Mg2Co2Sn in P4/mbm was studied in LDA (remark: doubtful: it includes the strain energy of another functional's geometry), where its E_form equals -0.07 eV/atom.
Within LDA, BaPbPCl in R3m (remark: doubtful: it includes the strain energy of another functional's geometry) is found to have an E_form of -1.24 eV/atom.
Within PBEsol, Ti₂TaIr in P4/mmm, tetragonal is found to have an E_form of -0.50 eV/atom.
Within PET-OMat-S (machine-learned potential), LaMn₂In₂B in P4/mmm, tetragonal is found to have an E_form of -0.16 eV/atom.